At the AM05 level, CdSn3Te4 in Pm-3m (remark: doubtful: it includes the strain energy of another functional's geometry) shows a ΔEf of -0.3 eV atom⁻¹.
According to SevenNet-0 (machine-learned potential), CoPt2Ni2Si4 in P3m1 (+0.5% uniaxial strain along [0001]) has an E_strain of 0.181 meV/atom and a uniaxial tensile stress (negative in compression) of 0.795 GPa.
At the HSE06 level, cubic BaF2 in Fm-3m shows a calculated bandgap energy of 8.5 eV. Experiment gives it a band gap of 11.0 eV (cubic fluorite).
At the PBE+D3(BJ) level, WSnS4 in P2/m shows a ΔEf of -0.5 eV atom⁻¹.